DFT results

palladium telluride Pd$_{20}$Te$_7$ (R-3), chlorine substituting for tellurium (12-fold site), site fraction 1/14 | r2SCAN+rVV10 | substitution energy E$_{sub}$: 1.40 eV